Calculated properties

Task: estimate the DD-r2SCANH with spin-orbit coupling result for RbCdCO3F (space group P-6m2, #187).
Answer: excess of the smallest direct bandgap over the fundamental bandgap at the DD-r2SCANH level 0.00 eV

Q: What does the Bethe-Salpeter equation (on r2SCAN's bands) give for CeLi2N2 (space group P-3m1, #164)?
A: The BSE binding energy of the lowest singlet exciton is 0.308 eV, the first bright exciton energy above S1 is 86 meV, the total oscillator strength of the lowest bright exciton is 0.25 per nm³, the f_osc (first bright exciton, optimal polarization) is 0.8 per nm³ and the exciton singlet–triplet splitting is 201.2 meV.

Task: estimate the an independent-particle absorption spectrum (r2SCAN, shifted to HSE06's gap) result for AgSiF5 (space group I-4, #82) (gap: HSE06, wavelength: 589, thickness: 500).
Answer: calculated energy of the absorption threshold above the fundamental gap 1.01 eV, difference in optical absorption threshold between polarizations 0.65 eV, absorption coefficient at 589 nm 0.00 per μm, photovoltaic efficiency limit for an absorber thickness of 500 nm 0.0 %, n(589 nm) 1.46 and birefringence Δn at 589 nm 0.021

Q: What does PBEsol give for NbZrYN3 (space group P3m1, #156) (wavelength: 633, thickness: 10)?
A: The minimum ħω_p over polarizations is 5.06 eV, the R at 633 nm is 74 %, the −ε′/ε″ (633 nm) is 1.25, the L* value is 85, the colour coordinate a* is -3 and the b* is 22.

Q: What does r2SCAN+D4 give for Ti2Bi2S5 (space group P-6m2, #187)?
A: The ΔHf is -0.99 eV atom⁻¹.

Q: What does r2SCAN give for CaPbBr4 (space group P21212)?
A: The lightest principal electron mass is 1.40 m₀, the electron effective mass in the heaviest direction is 6.26 m₀, the electron DOS mass is 9.50 m₀, the energy separation to the next conduction band at the CBM is 0.21 eV, the smallest vertical gap to the next band up among states near the conduction band edge is 0.00 eV and the hole effective mass in the lightest direction is 0.77 m₀.

Task: estimate the HSE06 result for Nb3Sb2Se5 (space group I-43m).
Answer: calculated Eg 1.39 eV

Q: What does r2SCAN give for Na2BaHgSb2 (space group P3m1)?
A: The ΔHf is -0.72 eV atom⁻¹.

Q: What does r2SCAN with spin-orbit coupling give for HgTe (space group F-43m)?
A: The signed inversion gap at the r2SCAN level (positive if normal, negative if inverted) is -0.72 eV.

Q: What does r2SCAN+rVV10 give for Pt2NaSe3 (space group R-3m, #166)?
A: The total (electronic + ionic) dielectric constant is 14.0.

Q: What does r2SCAN+rVV10 give for LiPO3 (space group R-3, #148)?
A: The net spin moment is 0.00 μB/atom.

Task: estimate the r2SCAN result for NiZr3Hf3Te2 (space group P-62m, #189).
Answer: phonon-limited resistivity along the most conductive direction at room temperature 14.31 μΩ-cm, ratio of the largest to the smallest principal resistivity 28.60, phonon-limited resistivity at 77 K from the Ziman formula (r2SCAN) 6.66 μΩ-cm, r2SCAN phonon-limited TCR at room temperature 0.36 % per K, Drude relaxation time at room temperature (r2SCAN) 14.6 fs and r2SCAN plasma frequency 2.89 eV

Q: What does r2SCAN give for Ga4AuMg (space group I4/mcm, #140)?
A: The ΔHf is -0.13 eV atom⁻¹.

Task: estimate the rev-vdW-DF2 result for cubic perovskite CdTlF3.
Answer: density ρ 7.11 g/cm³ and decomposition energy (negative if stable) 10 meV atom⁻¹
When it is measured, the density is 7.309 g/cm³ (perovskite (cubic), 298 K, X-ray).

Q: What does PBEsol, Reuss's bound at 300 K give for Ba4Ag3 (space group I-43d)?
A: The Reuss-averaged bulk modulus at room temperature (PBEsol) is 18.7 GPa.

Task: estimate the anisotropic Eliashberg theory in PBEsol result for SrAsH (space group Cmcm).
Answer: superconducting critical temperature Tc (anisotropic Migdal–Eliashberg) 4.7 K